DFT results

Compound, Symmetry, Theory, Remark, Formation energy referenced to the P63/mmc phases of SrLiSn and SrLiAl [meV atom⁻¹]
Sn3AlLi4Sr4, #156, LAK, doubtful: it includes the strain energy of another functional's geometry, -5.636